Simulation summary

compound  system  functional  remark  W 4f7/2 BE (vs. EF, one-point calibration to experiment) [eV]  ΔBE(W 4f7/2) vs. the substrate peak [eV]  initial-state component of the W 4f7/2 binding energy shift with respect to the substrate line [eV]  final-state contribution to the W 4f7/2 core-level shift relative to the substrate peak [eV]
pristine tungsten (110) substrate  surface W atom (bonded to 10 W, and to Ru of the adsorbate; level with the adsorbate-free surface's top heavy atom; one of 4 alike) beside the adsorbed product of the step RuCp2 → Ru(C5H5)* + C5H5*, at a coverage of 0.88/nm²  r²SCAN ΔSCF on r²SCAN+rVV10 geometries  its lab check passed, but had no case like this; the product may have lower forms  31.19  -0.20  -0.19  -0.01